DFT results

compound & symmetry & case & functional & remark & result \\
\hline
hafnium platinum aluminum germanide (Hf3PtAl3Ge2) & P31m, #157 & neutral antisite Pt on the Hf sublattice (PtHf), supercell of 27 atoms & r2SCAN & - & density of states within about 0.4 eV of the Fermi level 0.462 states/eV per atom \\
Ti5Al2N3 & R-3m & neutral Al-on-N antisite (site 1 of 2), 40-atom cell & r2SCAN & - & density of states within about 0.4 eV of the Fermi level 0.436 states/eV per atom \\
Si4C & I4_1/amd, #141 & Ge-for-Si substitution (GeSi) (next to 2 C), 1 out of 40 & PBEsol & - & density of states within about 0.4 eV of the Fermi level 0.138 states/eV per atom \\
Co-Ni-Al compound Co5NiAl6 & P2/m, #10 & In-for-Al substitution (InAl) (site 3 of 3), 1 out of 18 & r2SCAN & - & density of states within about 0.4 eV of the Fermi level 0.522 states/eV per atom \\
Nb4Si4Bi3Sb & I4mm, #107 & - & PBEsol & - & density of states within about 0.4 eV of the Fermi level 0.287 states/eV per atom; energy of mixing from NbSiSb and NbSiBi in the P4/nmm structure 6.190 meV/atom \\
calcium rhodium nickel antimonide (Ca2RhNi3Sb4) & P-4m2, #115 & neutral Sb monovacancy (VSb) (site 3 of 3), supercell of 30 atoms & r2SCAN & - & density of states within about 0.4 eV of the Fermi level 0.574 states/eV per atom \\
L12 Fe3Pt & Pm-3m & Ir substituting for Pt, 1 in 8 & r2SCAN & - & density of states within about 0.4 eV of the Fermi level 0.848 states/eV per atom; spin polarisation near the Fermi level -74.23 %; net spin moment of the cell 75.18 μB; largest spin moment on one atom 3.110 μB \\
Zr4Nb2C3N3 & C2/m, #12 & - & HSE03 & - & density of states within about 0.4 eV of the Fermi level 0.222 states/eV per atom \\
Ta4W3Mo4 & C2/m & neutral Ta-on-Mo antisite (next to 3 Mo, 2 Ta and 3 W), 44-atom cell & r2SCAN & - & density of states within about 0.4 eV of the Fermi level 0.547 states/eV per atom \\
In7AsSb6 & R3m, #160 & neutral Sb monovacancy (VSb) (site 4 of 6), supercell of 42 atoms & HSE06 & - & density of states within about 0.4 eV of the Fermi level 0.091 states/eV per atom \\
HfPt7 & C2/m & - & r2SCAN+D3(BJ)+SOC & - & density of states within about 0.4 eV of the Fermi level 0.768 states/eV per atom \\
Ta-Ni compound TaNi5 & F-43m, #216 & Fe-for-Ni substitution (FeNi) (16-fold site), 1 out of 20 & HSE06 & - & density of states within about 0.4 eV of the Fermi level 0.439 states/eV per atom; spin polarisation near the Fermi level -18.74 %; net spin moment of the cell 12.25 μB; largest spin moment on one atom 3.499 μB \\
PbAlO3 & Pm-3m & - & r2SCAN-L & - & density of states within about 0.4 eV of the Fermi level 0.626 states/eV per atom \\
Ti2V5W5 & P3m1 & - & PBEsol & - & density of states within about 0.4 eV of the Fermi level 1.194 states/eV per atom \\
CdSiAs2 & P-4m2, #115 & - & r2SCAN+D4 & - & density of states within about 0.4 eV of the Fermi level 0.108 states/eV per atom \\
silver tin antimonide (Ag6SnSb) & P4/mmm, #123 & Mg-for-Sn substitution (MgSn), 1 out of 4 & HSE06 & doubtful & density of states within about 0.4 eV of the Fermi level 0.261 states/eV per atom \\